Crystal  Symmetry  Theory  Remark  Result
AgRb2AsCl6  Fm-3m  r2SCAN+rVV10  -  hole effective mass in the heaviest direction 0.39 m_e; vertical energy spacing from the valence band edge to the next band below 1.09 eV; smallest splitting between the lowest and next conduction bands near the conduction band minimum 2.11 eV; minimum splitting between the top two valence bands near the VBM 0.99 eV; maximum electron or hole effective mass over all directions 0.39 m_e; heavier of the conduction- and valence-band DOS masses 1.04 m_e
Cu2SrGeSe4  Ama2  r2SCAN+rVV10  -  hole effective mass in the heaviest direction 3.61 m_e; vertical energy spacing from the valence band edge to the next band below 0.42 eV; smallest splitting between the lowest and next conduction bands near the conduction band minimum 0.50 eV; minimum splitting between the top two valence bands near the VBM 0.22 eV; maximum electron or hole effective mass over all directions 3.61 m_e
Ga2MgSiN4  I-42m  r2SCAN  -  hole effective mass in the heaviest direction 1.65 m_e; vertical energy spacing from the valence band edge to the next band below 0.66 eV; smallest splitting between the lowest and next conduction bands near the conduction band minimum 0.56 eV; minimum splitting between the top two valence bands near the VBM 0.48 eV; absolute CBM offset between spin channels 0.00 eV; abs(Ev↑ − Ev↓) 0.00 eV
SnPdScLi  F-43m  r2SCAN+rVV10  -  hole effective mass in the heaviest direction 0.37 m_e; vertical energy spacing from the valence band edge to the next band below 0.92 eV; smallest splitting between the lowest and next conduction bands near the conduction band minimum 1.08 eV; minimum splitting between the top two valence bands near the VBM 0.24 eV; complexity factor Nv*K* for electrons 11.8
CdBaSe2  P3m1  r2SCAN+rVV10  -  hole effective mass in the heaviest direction 1.77 m_e; vertical energy spacing from the valence band edge to the next band below 0.00 eV; smallest splitting between the lowest and next conduction bands near the conduction band minimum 2.64 eV; minimum splitting between the top two valence bands near the VBM 0.00 eV; absolute CBM offset between spin channels 0.00 eV; abs(Ev↑ − Ev↓) 0.00 eV
WLaN3  R3c  r2SCAN  -  hole effective mass in the heaviest direction 1.44 m_e; vertical energy spacing from the valence band edge to the next band below 0.77 eV; smallest splitting between the lowest and next conduction bands near the conduction band minimum 0.00 eV; minimum splitting between the top two valence bands near the VBM 0.63 eV
ordered Ta0.5Nb0.5O2Br  Pm  a calculation of effective masses (r2SCAN on HSE06+D3's structure, without spin-orbit coupling)  -  hole effective mass in the heaviest direction 11.6 m_e; vertical energy spacing from the valence band edge to the next band below 0.43 eV; smallest splitting between the lowest and next conduction bands near the conduction band minimum 0.47 eV; minimum splitting between the top two valence bands near the VBM 0.10 eV
NbCr4N5  P-6m2  r2SCAN  -  hole effective mass in the heaviest direction 7.81 m_e; vertical energy spacing from the valence band edge to the next band below 0.83 eV; smallest splitting between the lowest and next conduction bands near the conduction band minimum 0.03 eV; minimum splitting between the top two valence bands near the VBM 0.63 eV
Cr2GeSe4  C2/m  r2SCAN+rVV10  -  hole effective mass in the heaviest direction 0.88 m_e; vertical energy spacing from the valence band edge to the next band below 1.02 eV; smallest splitting between the lowest and next conduction bands near the conduction band minimum 0.33 eV; minimum splitting between the top two valence bands near the VBM 0.53 eV
NaCl-type LaP  -  r2SCAN  -  hole effective mass in the heaviest direction 0.379 m_e; vertical energy spacing from the valence band edge to the next band below 0.00 eV; complexity factor Nv*K* for electrons 5.5
InGaS3  R3m  r2SCAN  -  hole effective mass in the heaviest direction 14.97 m_e; vertical energy spacing from the valence band edge to the next band below 0.23 eV; smallest splitting between the lowest and next conduction bands near the conduction band minimum 2.12 eV; minimum splitting between the top two valence bands near the VBM 0.00 eV; r²SCAN mean in-plane hole mass 1.17 m_e
Tl3BO3  P6_3/m  r2SCAN  -  hole effective mass in the heaviest direction 1.39 m_e; vertical energy spacing from the valence band edge to the next band below 1.21 eV; smallest splitting between the lowest and next conduction bands near the conduction band minimum 0.18 eV; minimum splitting between the top two valence bands near the VBM 0.93 eV; absolute CBM offset between spin channels 0.00 eV; abs(Ev↑ − Ev↓) 0.00 eV
ZrIn2Cl6  P-31m  r2SCAN+rVV10  -  hole effective mass in the heaviest direction 4.77 m_e; vertical energy spacing from the valence band edge to the next band below 0.96 eV; smallest splitting between the lowest and next conduction bands near the conduction band minimum 0.00 eV; minimum splitting between the top two valence bands near the VBM 0.77 eV; hole effective mass averaged in the layer plane 0.48 m_e
Sc2CI2  R-3m  r2SCAN+rVV10  -  hole effective mass in the heaviest direction 3.12 m_e; vertical energy spacing from the valence band edge to the next band below 0.00 eV; smallest splitting between the lowest and next conduction bands near the conduction band minimum 2.16 eV; minimum splitting between the top two valence bands near the VBM 0.00 eV; hole effective mass averaged in the layer plane 0.47 m_e
ThTe2I2  C2/m  r2SCAN+rVV10  -  hole effective mass in the heaviest direction 40.04 m_e; vertical energy spacing from the valence band edge to the next band below 0.42 eV; smallest splitting between the lowest and next conduction bands near the conduction band minimum 0.66 eV; minimum splitting between the top two valence bands near the VBM 0.25 eV; average effective mass of the heavier carrier 1.43 m_e
Ga4Mg3Se6S3  P-3m1  r2SCAN+rVV10  or more  hole effective mass in the heaviest direction 50 m_e